Calculated properties

When Ca3In2Si3O12 (Ia-3d) is calculated with HSE, the net magnetic moment μ is 0.0 Bohr magnetons per atom.